{"compound": "CsLiTiSe3", "space_group": "Cmcm", "system": "no spin", "method": "r2SCAN+rVV10", "formation energy [eV/atom]": -1.38}
{"compound": "PbI2 (lead diiodide)", "space_group": "Pnnm", "method": "DD-r2SCANH with spin-orbit coupling", "theoretical band gap [eV]": 2.33, "experiment": "PbI2 (hexagonal, P-3m1): band gap 2.32 eV (298 K)"}